formula, space group, case, method, remark, result
Nb3WCN3, P3m1, -, hybrid DFT (HSE06), doubtful: it includes the strain energy of another functional's geometry, formation energy -1.0 eV atom⁻¹
LaVNiP2, I-4m2, -, DFT-PBEsol, -, magnetic moment per atom 0.2 μB/atom
ScHfZr5Ti, Amm2, -, DFT-PBEsol, -, volume 22 A^3/atom
TaIr, Pmma, "Ti_Ir center (site 1 of 2), 1 in 12", OFR2, -, energy of substitution 1.4 eV
Cd5STe4(11-20) surface, R3m, 9.0 Å film, DFT (LDA), -, ionization potential 5.6 eV
SnGe3Se8, C2, "V_Ge^0 center (site 1 of 2), 36-atom cell, from the pure elements", DFT-PBEsol, -, defect formation enthalpy ΔHf 2.4 eV
Zr2VN2, C2/m, "(100) surface, 9.0 Å film", DFT-PBEsol, -, magnetic moment per atom 0.2 μB/atom
InB4N4P, R3m, "N_P^0 center, 40-atom cell, from the pure elements", DFT (r2SCAN), -, defect formation enthalpy ΔHf -1.5 eV
wurtz-stannite MgCu2SiS4, -, "Pt_Cu center, 12.5% Pt", DFT (r2SCAN), -, cell spin magnetic moment 1 μB; maximum site-projected spin moment 0.335 μB
Mg5Zn3O8, P2/m, -, hybrid DFT (HSE06), -, calculated widest band gap in the vicinity of the Fermi level 4.787 eV; calculated electronic gap between occupied and empty levels 4.787 eV
Hf2TaRh3Zn6, Cmm2, -, r2SCAN+SOC, -, formation energy -0.4 eV atom⁻¹
Pd3AuBi2Sb6(0001) surface, R-3, 7.4 Å film, DFT-PBEsol, doubtful, electronic DOS in a window of about ±0.2 eV centered on the Fermi energy 0.318 states/eV per atom
ScSbSe, -, "(110) film, about 11 Å thick (on the ordered crystal's own axes), with In for the outermost Sc", DFT-PBEsol, -, electronic DOS in a window of about ±0.2 eV centered on the Fermi energy 0.478 states/eV per atom
BiTeO3I, P21/c, "Sb substituting for Bi, 1 in 4", DFT-PBEsol, doubtful: it includes the strain energy of another functional's geometry, energy of substitution 0.6 eV
Zn2In2O5(11-20) surface, R3m, 5.2 Å film, N12, doubtful: it includes the strain energy of another functional's geometry, surface energy γ 0.9 J m⁻²
Cs2TcBr6, Fm-3m, -, optB88-vdW, -, electronic DOS in a window of about ±0.2 eV centered on the Fermi energy 1.498 states/eV per atom
MgSnAt4, -, freestanding sheet, DFT (r2SCAN), -, electron affinity 3.4 eV
Cs2HgClBr3, Immm, -, PET-OMAD-S+D3(BJ) (machine-learned potential), -, B0 20 GPa
BaPb2Nb2O8, R3m, -, hybrid DFT (HSE06), -, formation energy -2.4 eV atom⁻¹
Zr4Ti2Ge3, Amm2, -, DFT-PBEsol, -, formation energy -0.6 eV atom⁻¹
Sr3RuC4, C2/m, "(010) surface, 3.7 Å film", r2SCAN+SOC, doubtful: it includes the strain energy of another functional's geometry, surface energy γ 0.9 J m⁻²
Ca3Ag2Zn(110) surface, P4/mmm, 10.2 Å film, hybrid DFT (HSE06), -, electronic DOS in a window of about ±0.2 eV centered on the Fermi energy 0.651 states/eV per atom
V5P3, P6_3/mcm, "v_V^0 center (8-fold site), 32-atom cell", DFT (LDA), -, electronic DOS in a window of about ±0.4 eV centered on the Fermi energy 0.946 states/eV per atom
thortveitite (Sc2Si2O7), -, "Mn_Si center, 1 in 6", WC, -, cell spin magnetic moment 3 μB; maximum site-projected spin moment 2.476 μB